Calculations on a regular C-C bond with added 2 F near the interface of SiO2 on the polar faces of 4H-SiC (model 4) (Si-face (0001) 4H-SiC under study at interface 1 with SiO2, defect depth 1.1 Å in the 4H-SiC) with r²SCAN (remark: one site in one model; the passivant doesn't stay bonded at the defect; the defect moves or rebonds away from this site; the same calculation in HSE06 missed its lab check) yield a (0/-2) charge transition level above the VBM of 4H-SiC of 1.36 eV.